clean (111) surface of copper, surface Cu atom (bonded to 9 Cu, and to N of the adsorbate; 0.1 Å above the adsorbate-free surface's top heavy atom; one of 3 alike) beside intact adsorbed NH, coverage 1.14 per nm² by r²SCAN+rVV10 -> Cu-Cu bond length (min) 2.47 Å, maximum Cu–Cu bond length 2.68 Å, distance from surface Cu to the bonded N atom of the adsorbate 1.88 Å